DFT results

When Rh(MeCp)(chd) adsorbed on Rh(100) (chd: 1,3-cyclohexadiene) is calculated with detailed balance with unit sticking on r2SCAN+rVV10//rev-vdW-DF2 (remark: the same calculation in rev-vdW-DF2 missed its lab check on binding energies; an adsorbed state has a lower form, perhaps behind a barrier), the log₁₀ of the desorption rate coefficient in s⁻¹ at 200 °C is -6.0, the log₁₀ of the desorption rate coefficient in s⁻¹ at 300 °C is -2.0 and the log₁₀ of the desorption rate coefficient in s⁻¹ at 400 °C is 0.8.
When Al(Me-amd)Cl2 adsorbed on Al/Ni-terminated NiAl(110) (Me-amd: N,N'-dimethylacetamidinate) is calculated with detailed balance with unit sticking on r2SCAN+rVV10//rev-vdW-DF2 (remark: the same calculation in rev-vdW-DF2 missed its lab check on binding energies), the log₁₀ of the desorption rate coefficient in s⁻¹ at 200 °C is 2.4.
We ran detailed balance with unit sticking on RPBE//rev-vdW-DF2 on AlH(CH3)2 adsorbed on RuAl(110) exposing both Al and Ru atoms (remark: the same calculation in rev-vdW-DF2 missed its lab check on binding energies; some starts fell apart, so it may be short-lived) and found that its log₁₀ of the desorption rate coefficient in s⁻¹ at 200 °C is -2.6, its log₁₀ of the desorption rate coefficient in s⁻¹ at 300 °C is 0.9 and its log₁₀ of the desorption rate coefficient in s⁻¹ at 400 °C is 3.3.
We ran detailed balance with unit sticking on RPBE//rev-vdW-DF2 on AlFI2 on Al-terminated ZrAl3(110) with the ZrAl₃-type (D0₂₃) structure (remark: the same calculation in rev-vdW-DF2 missed its lab check on binding energies) and found that its log₁₀ of the desorption rate coefficient in s⁻¹ at 200 °C is -0.1, its log₁₀ of the desorption rate coefficient in s⁻¹ at 300 °C is 3.0 and its log₁₀ of the desorption rate coefficient in s⁻¹ at 400 °C is 5.1.